Calculated properties

Q: What does r2SCAN+rVV10 give for SrPd [Pm-3m]?
A: The formation enthalpy is -0.51 eV/atom.

Task: estimate the r2SCAN+U result for NiMn2Ti3P6O24 [R3].
Answer: formation enthalpy -2.64 eV/atom

Task: estimate the r2SCAN+D4 result for mercurous nitrite [P21/c].
Answer: formation enthalpy -0.22 eV/atom

Q: What does r2SCAN+rVV10 give for BiSc2As [R-3m]?
A: The formation enthalpy is -1.21 eV/atom.